Q: What does r2SCAN meta-GGA give for SnGe4Si in P3m1?
A: The ΔE_f is 0.06 eV/atom.

Task: estimate the vdW-DF-cx result for La2ScTa in Pmm2.
Answer: ΔE_f 0.45 eV/atom

Task: estimate the r2SCAN meta-GGA result for Hg6S7Zn in I-4m2 (remark: doubtful: it includes the strain energy of another functional's geometry).
Answer: ΔE_f -0.28 eV/atom

Task: estimate the DFT-LDA result for AlGa3N8Y4 in P3m1 (remark: doubtful: it includes the strain energy of another functional's geometry).
Answer: ΔE_f -1.29 eV/atom